Computed values

BEEF-vdW gives Nb2Pd3Pt3 in Pmmn (2 + 2 superlattice) (remark: doubtful: it includes the strain energy of another functional's geometry) a formation energy from the elements of -0.51 eV atom⁻¹.